First-principles data

Q: What does HSE06 give for the (V$_\text{N}$ + Sn$_\text{Ga}$) complex in GaN (overall spin moment 0 μB when the defect charge is +2, 1 μB when it is +1)?
A: The mass-weighted atomic displacement between the relaxed +2 and +1 charge states is 3.12 amu^½ Å and the max. atomic displacement, +2/+1 is 0.20 Å.

Task: estimate the r²SCAN result for P$_\text{Si}$ in β-Si$_{3}$N$_{4}$ (net magnetization 1 μB (q = 0), 0 μB (q = -1), metastable geometry for q = 0) (remark: one charge is never the lowest (negative U); it has rearranged away from the named sites).
Answer: mass-weighted atomic displacement between the relaxed 0 and -1 charge states 8.29 amu^½ Å and max. atomic displacement, 0/-1 1.38 Å

Q: What does HISS give for Al$_\text{Si}$ in 4H-SiC (at the h site of Si, total magnetic moment 1 μ_B for q = 0 and 0 μ_B for q = -1)?
A: The mass-weighted atomic displacement between the relaxed 0 and -1 charge states is 0.88 amu^½ Å and the max. atomic displacement, 0/-1 is 0.09 Å.

Task: estimate the HISS result for Au$_\text{Si}$ in alpha-quartz SiO$_{2}$ (overall spin moment 0 μB when the defect charge is -1, 1 μB when it is -2).
Answer: mass-weighted atomic displacement between the relaxed -1 and -2 charge states 17.23 amu^½ Å and max. atomic displacement, -1/-2 1.38 Å